Formula; Space group; Theory; Remark; Volume [Å³/atom]
monoclinic MgNb2C; Cm; PBEsol; doubtful: it relaxed to a cell whose proportions differ from the given one's by over 8%; 15.7
monoclinic ZrSiGe; Pm; HSE06; -; 17.3